Simulation summary

Within PET-OMat-S (machine-learned potential), monoclinic Cd₅ZnS₂Te₄ (space group Cm, no. 8) ((001) plane strained biaxially by -1.5%) is found to have a strain energy of 3.431 meV per atom and a half-trace of the in-plane stress tensor (compression negative) of -1.176 GPa.
Within rVV10, monoclinic C₆H₄N₂O₄ (space group P2₁/c, no. 14) (external pressure of 1.5 GPa) (remark: doubtful) is found to have a m_h* (harmonic average over directions) of 2.884 m_e.